Calculated properties

When TaNi5 in Cmmm is calculated with DFT (r2SCAN), the volume per atom is 11 Å³/atom.
We ran DFT (r2SCAN) on In4Al2P3As3 in R3 and found that its volume per atom is 25 Å³/atom.